ordered Hf0.25Zr0.75S3, freestanding sheet / PET-OMAD-S+D3(BJ) (machine-learned potential) / mixing energy relative to isostructural ZrS3 and HfS3 sheets: 0.016 meV atom⁻¹
ordered Hf0.5Zr0.5S3, freestanding sheet / HSE03 (remark: doubtful: it includes the strain energy of another functional's geometry) / mixing energy relative to isostructural ZrS3 and HfS3 sheets: -0.059 meV atom⁻¹